When K<sub>2</sub>LiCuPbO<sub>4</sub> [No. 8] is calculated with r²SCAN, the density is 5.337 g/cm³, the mean distance to the nearest neighbour is 2.208 Å, the lattice constant a is 12.75 Å, the lattice constant b is 3.424 Å, the lattice constant c is 6.404 Å and the β of the conventional cell is 110.9 °.